TiTaSi2 (R-3m), (11-20) surface, 5.4 Å film by r2SCAN (remark: doubtful: it includes the strain energy of another functional's geometry) => surface energy σ 2.0 J/m²
gallium aluminum nitride (GaAl3N4) (Pm), Zn substituting for Al (site 3 of 3), site fraction 1/12 by PBEsol (remark: doubtful: the moment doesn't fit the electron count, so bands are partly filled on this k-mesh) => total spin moment per cell 0.756 μB, maximum local spin moment 0.141 μB
Al2Rb2As2O7 (Imm2), N substituting for O (3-fold site), 7.14% N substitution by HSE06@PBE => calculated occupied-unoccupied gap 2.592 eV, total spin moment per cell 1 μB
Li2CoCl4 (Cmmm), Sb substituting for Co, 1 in 4 by MACE-MPA-0 (machine-learned potential) => energy of substitution -0.4 eV
zirconium titanium nitride (Zr2TiN3) (I4/mmm), (110) face, 9.0-Å-thick slab by r2SCAN => density of states within about 0.2 eV of the Fermi energy 0.439 states/eV per atom
InBP2 (P3m1), Zn substituting for In, site fraction 1/9 by r2SCAN (remark: doubtful: the average over energy may be far from the value at the Fermi level itself, and can even change the other way) => density of states within about 0.4 eV of the Fermi energy 0.106 states/eV per atom
intermetallic Mg2AgZn (110) (Fm-3m), 9.4-Å-thick slab by PBE => density of states within about 0.2 eV of the Fermi energy 0.371 states/eV per atom
GeSiO4 (Pmmm) by PBEsol => calculated max. energy gap near E_F 2.979 eV, calculated occupied-unoccupied gap 2.979 eV
ZrCr2N3 (Fmmm), neutral C interstitial, 24-atom cell by WC => density of states within about 0.4 eV of the Fermi energy 0.386 states/eV per atom, near-E_F spin polarization -4.94 %, total spin moment per cell 1.511 μB, maximum local spin moment 2.552 μB
chalcopyrite CuGaS2 (I-42d) by PBE => calculated max. energy gap near E_F 0.900 eV, calculated occupied-unoccupied gap 0.900 eV; vs observed: band gap = 2.43 eV (chalcopyrite, direct)
NiMn (R-3m), (10-10) surface, 3.5 Å film by PBE (remark: doubtful) => work function Φ 4.2 eV
In3P2As (I4/mmm) by r2SCAN => ΔH_f -0.1 eV atom⁻¹
tantalum vanadium telluride (TaVTe8) (P422) by PBE => cell parameter a 6.554 angstrom, c-axis length 6.897 angstrom, crystallographic density D_x 7.022 g/cm3, mean distance to the closest neighbouring atom 2.840 angstrom, mean Te–neighbor distance (5 nearest neighbors) 3.034 angstrom
chalcopyrite ZnGeP2 (110) (I-42d), 3.9-Å-thick slab by PET-OMat-S+D3(BJ) (machine-learned potential) => surface energy σ 0.9 J/m²
Ti2N2O (Cmc21) by PBEsol => isotropic shear modulus μ (Hill approximation) 27.97 GPa, E_VRH 77.00 GPa, Poisson's ratio (Voigt–Reuss–Hill average) 0.377, v_L (polycrystal) 7.035 km/s, transverse acoustic velocity v_T in polycrystalline form 3.131 km/s
GaIn2AlPAs3 (Pm) by PBEsol => volume 25 Å³ per atom